Simulation summary

GGA-PBEsol run on trigonal Al2BAs3(11-20) surface [P3m1], slab thickness = 7.6 Å finished: average nearest-neighbor distance = 2.243 Å, film thickness (nucleus to nucleus) = 6.635 Å, shortest interatomic distance = 2.044 Å
GGA-PBE run on trigonal CdZn3S2Se2(11-20) surface [P3m1], slab thickness = 10.0 Å finished: average nearest-neighbor distance = 2.398 Å, film thickness (nucleus to nucleus) = 9.107 Å, shortest interatomic distance = 2.268 Å